Calculated properties

- CrRh (P4/mmm), Co substituting for Rh, 1 in 16: r²SCAN energy of substitution 0.52 eV